amorphous indium gallium zinc oxide with an atomic ratio of In:Ga:Zn = 2:3:1, O atom (bonded to 1 In, 2 Ga and 1 Zn; 3.39 Å from the defect) at an O vacancy holding one H (charge +1; as H on metal; the missing O was bonded to 1 In, 1 Ga and 1 Zn; nearest metals In at 1.7 Å, Zn at 2.1 Å, Ga at 2.4 Å, In at 3.2 Å and In at 3.4 Å) by DFT-r2SCAN (remark: not checked against measurements; a learned potential made the glass; includes a lasting rearrangement of the glass; without the cell's charged background, about 0.2 eV higher per unit of positive charge; with the core hole its sign may differ) -> initial-state O 1s binding-energy shift (relative to its element's mean in the defect-free film) 0.27 eV, initial-state O 1s binding-energy shift (relative to the same atom without the defect) -0.07 eV
amorphous indium gallium zinc oxide with an atomic ratio of In:Ga:Zn = 1:4:1, O atom (bonded to 1 In and 2 Ga; 3.04 Å from the defect) at interstitial H (charge -1; as a hydroxyl; nearest metals Ga at 2.5 Å, In at 2.7 Å, In at 2.8 Å, In at 3.2 Å and Ga at 3.2 Å) by DFT-r2SCAN (remark: not checked against measurements; a learned potential made the glass; metals trap two of the electrons, and in HSE06 such forms are almost never as stable as charge +1; without the cell's charged background, about 0.2 eV higher per unit of positive charge; with the core hole its sign may differ) -> initial-state O 1s binding-energy shift (relative to its element's mean in the defect-free film) 0.10 eV, initial-state O 1s binding-energy shift (relative to the same atom without the defect) -0.15 eV
amorphous indium gallium zinc oxide with an atomic ratio of In:Ga:Zn = 1:3:2, O atom (bonded to 1 Ga and 3 Zn; 2.96 Å from the defect) at an O vacancy (charge 0; the missing O was bonded to 1 Ga and 3 Zn; nearest metals Zn at 1.2 Å, Ga at 1.4 Å, Zn at 3.0 Å, Zn at 3.2 Å and Ga at 3.2 Å) by DFT-r2SCAN (remark: not checked against measurements; a learned potential made the glass; includes a lasting rearrangement of the glass; with the core hole its sign may differ) -> initial-state O 1s binding-energy shift (relative to its element's mean in the defect-free film) 0.37 eV, initial-state O 1s binding-energy shift (relative to the same atom without the defect) 0.01 eV
amorphous In-Ga-Zn oxide (In:Ga:Zn = 3:1:1), O atom (bonded to 3 In and 1 Ga; to 2 In and 1 Ga without the defect; 2.40 Å from the defect) at interstitial H (charge -1; as a hydroxyl; nearest metals Ga at 2.4 Å, Ga at 2.4 Å, In at 3.0 Å, In at 3.0 Å and Zn at 3.3 Å) by DFT-r2SCAN (remark: not checked against measurements; a learned potential made the glass; metals trap two of the electrons, and in HSE06 such forms are almost never as stable as charge +1; includes a lasting rearrangement of the glass; without the cell's charged background, about 0.2 eV higher per unit of positive charge; with the core hole its sign may differ) -> initial-state O 1s binding-energy shift (relative to its element's mean in the defect-free film) 0.22 eV, initial-state O 1s binding-energy shift (relative to the same atom without the defect) 0.00 eV
amorphous oxide of Ga and Zn in the atomic ratio 1:1, O atom (bonded to 3 Ga; 3.16 Å from the defect) at interstitial H (charge +1; as a hydroxyl; nearest metals Ga at 2.4 Å, Zn at 2.6 Å, Zn at 2.6 Å, Ga at 2.6 Å and Zn at 2.7 Å) by DFT-r2SCAN (remark: not checked against measurements; a learned potential made the glass; without the cell's charged background, about 0.2 eV higher per unit of positive charge; with the core hole its sign may differ) -> initial-state O 1s binding-energy shift (relative to its element's mean in the defect-free film) 1.03 eV, initial-state O 1s binding-energy shift (relative to the same atom without the defect) 0.20 eV
melt-quenched amorphous InGaZnO4 (quench rate 270 K/ps), O vacancy holding two H (charge 0) by DFT-r2SCAN (remark: not checked against measurements; a learned potential made the glass; with the core hole its sign may differ; some sites include a lasting rearrangement of the glass) -> initial-state O 1s binding-energy shift (averaged over the O within 4 Å of the defect, relative to the same atoms without it, mean over 8 sites) -0.04 eV, initial-state O 1s binding-energy shift (averaged over the O within 4 Å of the defect, relative to the same atoms without it, lowest of 8 sites) -0.14 eV, initial-state O 1s binding-energy shift (averaged over the O within 4 Å of the defect, relative to the same atoms without it, highest of 8 sites) 0.06 eV, scatter (1σ) of the initial-state O 1s binding-energy shift (among 8 sites, each averaged over the O within 4 Å of the defect, relative to the same atoms without it) 0.09 eV
amorphous indium gallium zinc oxide with an atomic ratio of In:Ga:Zn = 3:2:1, O atom (bonded to 2 Ga and 1 Zn; to 1 In, 2 Ga and 1 Zn without the defect; 2.62 Å from the defect) at an O vacancy holding two H (charge 0; as two H on metals; the missing O was bonded to 2 In, 1 Ga and 1 Zn; nearest metals Zn at 1.7 Å, Ga at 2.0 Å, In at 2.8 Å, In at 2.8 Å and In at 3.2 Å) by DFT-r2SCAN (remark: not checked against measurements; a learned potential made the glass; includes a lasting rearrangement of the glass; with the core hole its sign may differ) -> initial-state O 1s binding-energy shift (relative to its element's mean in the defect-free film) -0.28 eV, initial-state O 1s binding-energy shift (relative to the same atom without the defect) -0.37 eV
amorphous indium gallium zinc oxide with an atomic ratio of In:Ga:Zn = 4:1:1, O atom (bonded to 2 In and 1 Ga; 3.13 Å from the defect) at interstitial H (charge -1; as a hydroxyl; nearest metals In at 2.5 Å, In at 2.7 Å, In at 2.8 Å, In at 3.2 Å and In at 3.3 Å) by DFT-r2SCAN (remark: not checked against measurements; a learned potential made the glass; metals trap two of the electrons, and in HSE06 such forms are almost never as stable as charge +1; includes a lasting rearrangement of the glass; without the cell's charged background, about 0.2 eV higher per unit of positive charge; with the core hole its sign may differ) -> initial-state O 1s binding-energy shift (relative to its element's mean in the defect-free film) 0.03 eV, initial-state O 1s binding-energy shift (relative to the same atom without the defect) 0.00 eV